Calculations on a two-dimensional (2D) nanosheet of Janus SnSSe (space group P3m1) (2 ML) with PBE+D3(BJ) (remark: doubtful) yield an ionization energy of 5.85 eV.
With DFT (LDA), we obtain for the (11-20) surface of PbHgS2 (space group R3m) (8.2 Å film) an ionization energy of 5.44 eV.
Calculations on a two-dimensional (2D) nanosheet of monoclinic In4Te2SeS (space group Cm) (number of layers: 1) with r2SCAN+D3(BJ) (remark: doubtful) yield an ionization energy of 5.50 eV.
Calculations on the (11-20) rhombohedral Cd2Zn3S4Se surface (space group R3m) (6.0 Å thick layer) with DFT-PBE yield an ionization energy of 6.02 eV.
With DFT (r2SCAN), we obtain for the (100) surface of Al2NP (space group P-4m2) (5.3 Å film) an ionization energy of 4.76 eV.
Calculations on the (100) orthorhombic PbGeSSe surface (space group Pmn2_1) (10.2 Å thick layer) with DFT (LDA) yield an ionization energy of 4.81 eV.
With HSE06@PBE, we obtain for the (110) surface of NaSi2N3 (space group Cmc21) (14.3 Å film) an ionization energy of 5.34 eV.
With PBEsol+D3(BJ), we obtain for the (0001) beta-Si3N4 surface (4.3 Å thick layer) an ionization energy of 5.79 eV.
With DFT-PBE, we obtain for the (11-20) rhombohedral Si2GeSn surface (space group R3m) (6.1 Å layer with hydrogen surface passivation) an ionization energy of 4.73 eV.
Calculations on the (110) tetragonal HfSiO4 surface (space group I4_1/amd) (4.7 Å thick layer) with r2SCAN+D3(BJ)-ATM yield an ionization energy of 8.16 eV.
Calculations on the (010) orthorhombic CdZnSe2 surface (space group Pmc2_1) (14.4 Å thick layer) with DFT (LDA) yield an ionization energy of 5.61 eV.
With hybrid DFT (HSE06), we obtain for the (001) ε-FeSi surface (space group P2_13) (4.4 Å thick layer) (remark: doubtful) an ionization energy of 4.84 eV.
Calculations on the (010) monoclinic TaNbO5 surface (space group P2_1/m) (5.7 Å thick layer) with DFT-PBE yield an ionization energy of 6.16 eV.
With DFT (r2SCAN), we obtain for the (001) monoclinic ZnSnO3 surface (space group C2/m) (11.8 Å thick layer) an ionization energy of 8.02 eV.
Calculations on the (010) surface of In2GaAlN4 (space group Cm) (6.7 Å film) with BLYP yield an ionization energy of 5.19 eV.
With BLYP, we obtain for the (10-10) hexagonal diamond Si surface (16.6 Å layer with hydrogen surface passivation) an ionization energy of 4.36 eV.